At the HSEsol level, SnMgTl2Te4 (space group I-42m, tetragonal) shows a calculated minimum direct band gap of 0.84 eV, a ρ of 6.97 g/cm³ and a formation energy ΔEcp relative to the most competing phases of -20 meV per atom.
According to r2SCAN, NiPrBaO4 (space group Cmmm, orthorhombic) has a volume of 14 Å3/atom.